When the aqueous half-reaction [MoOF3(OH)2]²⁻ + H⁺ + e⁻ ⇌ [MoF3(OH)3]²⁻ is calculated with ωB97M-V/SMD//B3LYP-D4 with 12 explicit outer waters (remark: the method's mean absolute error on like measurements is 0.19 V; a species may have a lower form), the standard reduction potential vs SHE is -0.16 V.
When the aqueous half-reaction [Ru(C2H4NO2)(H2O)4]²⁺ + e⁻ ⇌ [Ru(C2H4NO2)(H2O)4]⁺ (ligand, in any protonation state: glycinate) is calculated with PBE0-D3(BJ)/SMD//B3LYP-D4 with 12 explicit outer waters (remark: the method's mean absolute error on like measurements is 0.19 V), the standard reduction potential vs SHE is 0.02 V.
When the redox pair [Ru(C₂O₄)(H₂O)₄]⁺/[Ru(C₂O₄)(H₂O)₄]⁰ (aqueous, n = 1) (ligand, in any protonation state: oxalate) is calculated with ωB97M-V/SMD//B3LYP-D4 with no outer waters and a literature proton hydration energy (remark: this method missed its lab check; the method's mean absolute error on like measurements is 0.49 V), the standard reduction potential vs SHE is 0.47 V.
When the aqueous half-reaction [Cu(C7H3NO4)(H2O)2] + e⁻ ⇌ [Cu(C7H3NO4)(H2O)]⁻ + H2O (ligand, in any protonation state: dipicolinate) is calculated with LC-ωPBE-D3(BJ)/SMD//B3LYP-D4 with no outer waters and a literature proton hydration energy (remark: the same calculation in ωB97M-V/SMD missed its lab check; the method's mean absolute error on like measurements is 0.44 V), the standard reduction potential vs SHE is -0.01 V.
We ran ωB97M-V/SMD//B3LYP-D4 with 12 explicit outer waters on the aqueous half-reaction [VOF4(H2O)]⁻ + e⁻ ⇌ [VOF4(H2O)]²⁻ (remark: the method's mean absolute error on like measurements is 0.19 V) and found that its standard reduction potential vs SHE is 1.18 V.
We ran PBE0-D3(BJ)/SMD//B3LYP-D4 with 12 explicit outer waters on the aqueous half-reaction [Ti(OH)4(H2O)2] + e⁻ ⇌ [Ti(OH)4(H2O)2]⁻ (remark: the method's mean absolute error on like measurements is 0.19 V) and found that its standard reduction potential vs SHE is -0.75 V.
When the redox pair [Ir(OH)₃(H₂O)₃]⁺/[Ir(OH)₃(H₂O)₃]⁰ (aqueous, n = 1) is calculated with r²SCAN-D4/SMD//B3LYP-D4 with no outer waters and a literature proton hydration energy (remark: the same calculation in ωB97M-V/SMD missed its lab check; the method's mean absolute error on like measurements is 0.26 V), the standard reduction potential vs SHE is 0.14 V.
We ran ωB97M-V/SMD//B3LYP-D4 with 12 explicit outer waters plus a DLPNO-CCSD(T) correction found without them on the aqueous half-reaction [SnF3(OH)3]²⁻ + 2 H⁺ + 2 e⁻ ⇌ [SnF3(OH)]²⁻ + 2 H2O (remark: the method's mean absolute error on like measurements is 0.09 V) and found that its standard reduction potential vs SHE is -0.07 V.